Computed values

Q: What does HSE06 on r2SCAN geometries give for an O atom (bonded to 2 Ga and 1 Zn; 2.61 Å from the defect) at interstitial H (charge -1; as H on metal; nearest metals Zn at 1.7 Å, Zn at 1.7 Å, Ga at 2.8 Å, Zn at 3.4 Å and Ga at 3.5 Å) in am-InGaZnO4 (remark: such values missed their lab check; a learned potential made the glass; usually not the lowest form at this charge; includes a lasting rearrangement of the glass)?
A: The ¹⁷O quadrupolar coupling constant C_Q is 4.43 MHz.